Calculated properties

1. VPd5 (space group Cmmm), (100) surface, 7.7 Å film: optPBE-vdW (remark: doubtful) vacuum work function 5.08 eV
2. RhCo3Pt, (11-20) film, about 8 Å thick, with Ir for the outermost Rh: hybrid DFT (HSE06) vacuum work function 4.37 eV
3. GaNi2Zr, film, in (110) orientation,, about 8 Å thick, with Ge for the outermost Ga: HSE03 vacuum work function 3.68 eV
4. Cu2Nb(10-10) surface (space group P63/mmc, no. 194), 8.4 Å film: hybrid DFT (HSE06) vacuum work function 4.01 eV
5. Al2Sc(10-10) surface (space group P63/mmc, no. 194), 13.8 Å film: DFT (r2SCAN) vacuum work function 3.67 eV
6. NiPtCo2(1 0 0) surface (space group I4/mmm, no. 139), 3.6 Å film: WC vacuum work function 4.81 eV
7. V3W6Cr2, (110) film, about 8 Å thick (on the ordered crystal's own axes): hybrid DFT (HSE06) vacuum work function 4.72 eV
8. HgSbAs(11-20) surface (space group P3m1, no. 156), 21.8 Å film: BEEF-vdW vacuum work function 4.40 eV
9. Ga2PtHf2(0 0 1) surface (space group C2/m, no. 12), 8.6 Å film: optB88-vdW vacuum work function 3.88 eV
10. CoCaSi(1 0 0) surface (space group P4/nmm, no. 129), 17.4 Å film: hybrid DFT (HSE06) vacuum work function 3.46 eV
11. NiCu2Al2, (010) film, about 7 Å thick ({001} on the underlying tetragonal axes): DFT (PBEsol) vacuum work function 4.51 eV
12. Al4CuCoRu2(1 1 0) surface (space group P4mm, no. 99), 8.4 Å film: DFT (r2SCAN) (remark: doubtful) vacuum work function 4.74 eV
13. AgNbHf(1 0 0) surface (space group P4/nmm, no. 129), 8.5 Å film: DFT (LDA) vacuum work function 3.97 eV
14. Ga2Ir4SrGe4(0 0 1) surface (space group I-42m, no. 121), 4.5 Å film: DFT (r2SCAN) vacuum work function 4.87 eV
15. AlPd2Sr(11-20) surface (space group R-3m, no. 166), 8.7 Å film: DFT (r2SCAN) vacuum work function 3.56 eV
16. RhMn5(10-10) surface (space group P-62m, no. 189), 15.1 Å film: DFT (PBEsol) (remark: doubtful: the cells may be in different spin or electronic states, so their differences needn't come from the stated change) vacuum work function 4.39 eV
17. lanthanum platinum borocarbide (LaPt2B2C) (space group I4/mmm, no. 139), (1 0 0)-oriented surface, 3.8 Å film: hybrid DFT (HSE06) vacuum work function 3.94 eV
18. Zn4Au5Ge(1 1 0) surface (space group P4/mmm, no. 123), 9.1 Å film: DFT (r2SCAN) vacuum work function 4.74 eV
19. InAgSr(10-10) surface (space group P-62m, no. 189), 20.2 Å film: DFT (PBEsol) vacuum work function 2.66 eV
20. Ga2Ca2Sr(1 0 1) surface (space group P4/mbm, no. 127), 7.7 Å film: BLYP vacuum work function 1.73 eV
21. Rh5Al (space group Cmmm), (010) surface, 11.4 Å film: DFT (PBEsol) vacuum work function 5.01 eV
22. SnZr8(1 1 0) surface (space group I4/mmm, no. 139), 13.6 Å film: HISS vacuum work function 3.83 eV
23. Co4HfGe6(1 0 0) surface (space group I-42m, no. 121), 9.2 Å film: hybrid DFT (HSE06) vacuum work function 4.46 eV
24. TaNbSn (space group I4mm), (100) surface, 7.0 Å film: r2SCAN+SOC vacuum work function 3.98 eV
25. TiCoNi2Si2 (space group P21/m), (100) surface, 11.4 Å film: DFT (r2SCAN) vacuum work function 4.65 eV
26. PtSn2NbS8 (space group P2/m, no. 10), 2D sheet, 2 layers: rev-vdW-DF2 (remark: doubtful) vacuum work function 5.78 eV
27. ZrNi5Al4 (space group P4/mmm), (110) surface, 4.1 Å film: hybrid DFT (HSE06) vacuum work function 4.40 eV
28. GaReSi(1 1 0) surface (space group P4/nmm, no. 129), 4.5 Å film: HSEsol vacuum work function 4.53 eV
29. Mo5Al3 (space group I4/mcm), (001) surface, 4.4 Å film: hybrid DFT (HSE06) vacuum work function 4.12 eV
30. Au3Co2Ti3(10-10) surface (space group P-62m, no. 189), 5.9 Å film: HSEsol vacuum work function 4.15 eV
31. Ni5As(1 1 0) surface (space group C2/m, no. 12), 4.1 Å film: DFT (PBEsol) vacuum work function 5.01 eV
32. MnPdCaGe2(1 0 0) surface (space group I-4m2, no. 119), 8.3 Å film: DFT (r2SCAN) vacuum work function 4.04 eV